Simulation summary

At the PET-OMat-S (machine-learned potential) level, a substitutional cobalt impurity at the aluminum site (Co(Al)) (next to 9 Al and 3 Mo) in monoclinic MoAl5 (C2/c, #15) (1 out of 30) shows a substitution energy of 0.2 eV.